Computed values

We ran GGA-PBEsol on Sb substituting for Te (site 4 of 6) in Mg2CdZn3Te6 in P3m1 (16.7% Sb) and found that its a is 4.396 Å, its length of lattice vector c is 21.93 Å, its avg. dopant–NN distance (4 neighbors) is 2.648 Å and its volumetric strain based on volume per atom is -0.494 %.
We ran GGA-PBE on monoclinic CdS2Zn in Pm, No. 6 and found that its a is 6.951 Å, its length of lattice vector b is 4.001 Å and its length of lattice vector c is 9.883 Å.